Simulation summary

Task: estimate the r2SCAN+rVV10 with HSE06 band edges result for the rhombohedral Sb2Te2Se(0001)/cubic Ge(111) heterojunction, fit 2.
Answer: valence offset (film less substrate) -0.257 eV and conduction offset (film less substrate) -0.721 eV

Q: What does r2SCAN+rVV10 give for Fm-3m HoTe(100) on Pm-3m BaZrO3(100) (remark: this method failed a lab check: work of separation)?
A: The work of separation is 0.907 J/m².

Q: What does r2SCAN+rVV10 give for fcc Pd(110)/tetragonal SnO2(110)?
A: The shortest distance across is 2.08 Å and the interface dipole is -1.43 eV.

Task: estimate the r2SCAN+rVV10 result for Ba(110) on Al-ended Ti2AlN(0001) (211 MAX structure).
Answer: work of separation 1.51 J/m², work of adhesion (at most twice the metal's surface energy) 0.798 J/m², contact angle 0 degrees and spacing 2.82 Å